Calculated properties

- MgSi2C2 (space group R-3m), (0001) surface: r²SCAN valence band maximum below the vacuum level 3.3 eV
- Sn4Tl3CsS6(100) surface (space group P21, no. 4): r²SCAN+rVV10 valence band maximum below the vacuum level 4.5 eV
- BaZn2As2 (space group Pnma), (010) surface: r²SCAN+rVV10 valence band maximum below the vacuum level 3.8 eV
- BiBaK(0001) surface (space group P63/mmc, no. 194): r²SCAN valence band maximum below the vacuum level 2.8 eV
- Sn2ThO6(10-1) surface (space group C2/m, no. 12): r²SCAN valence band maximum below the vacuum level 7.0 eV
- CuBS2(110) surface (space group Pmc21, no. 26): r²SCAN valence band maximum below the vacuum level 5.3 eV
- Al3AsS6(10-10) surface (space group P63, no. 173): r²SCAN valence band maximum below the vacuum level 6.8 eV
- SrPdO3 (space group Pnma), (001) surface: r²SCAN+rVV10 valence band maximum below the vacuum level 5.7 eV